compound & symmetry & system & method & remark & result \\
\hline
orthorhombic Ti-Ni-Cu compound TiNi$_2$Cu & Pmmn & a < b setting & LAK & not checked against measurements & areal ballistic conductance for transport normal to the (001) plane 0.440 ×10¹⁵ S/m²; areal ballistic conductance for transport normal to the (100) plane 0.774 ×10¹⁵ S/m²; areal ballistic conductance for transport normal to the (010) plane 0.725 ×10¹⁵ S/m²; areal ballistic conductance for transport normal to the (110) plane 0.703 ×10¹⁵ S/m²; areal ballistic conductance for transport normal to the (101) plane 0.625 ×10¹⁵ S/m²; areal ballistic conductance for transport normal to the (011) plane 0.551 ×10¹⁵ S/m² \\
orthorhombic Cs-Hg compound CsHg$_2$ & Imma & r2SCAN-optimized geometry with lattice parameters a < b < c & LAK & - & areal ballistic conductance for transport normal to the (001) plane 0.242 ×10¹⁵ S/m²; areal ballistic conductance for transport normal to the (100) plane 0.309 ×10¹⁵ S/m²; areal ballistic conductance for transport normal to the (010) plane 0.249 ×10¹⁵ S/m²; areal ballistic conductance for transport normal to the (110) plane 0.296 ×10¹⁵ S/m²; areal ballistic conductance for transport normal to the (101) plane 0.278 ×10¹⁵ S/m²; areal ballistic conductance for transport normal to the (011) plane 0.249 ×10¹⁵ S/m² \\
Ti$_2$AlN MAX phase & - & structure optimized with r2SCAN & DFT (PBEsol) & - & areal ballistic conductance for transport normal to the (0001) plane 0.473 ×10¹⁵ S/m²; areal ballistic conductance for transport normal to the (10$\bar{1}$0) plane 0.497 ×10¹⁵ S/m²; areal ballistic conductance for transport normal to the (11$\bar{2}$0) plane 0.498 ×10¹⁵ S/m²; areal ballistic conductance for transport normal to the (10$\bar{1}$1) plane 0.510 ×10¹⁵ S/m² \\
cubic molybdenum aluminum carbide Mo$_3$Al$_2$C & P4$_1$32 & structure optimized with r2SCAN & DFT (r2SCAN) & - & areal ballistic conductance for transport normal to the (001) plane 0.322 ×10¹⁵ S/m²; areal ballistic conductance for transport normal to the (110) plane 0.308 ×10¹⁵ S/m²; areal ballistic conductance for transport normal to the (111) plane 0.313 ×10¹⁵ S/m² \\